Computed values

Formula; Symmetry; Theory; Remark; Mixing energy relative to TaMoB2 and TaWB2 in the Amm2 structure [meV per atom]
WMo2Ta3B6; C2; rev-vdW-DF2; doubtful: it includes the strain energy of another functional's geometry; -1.377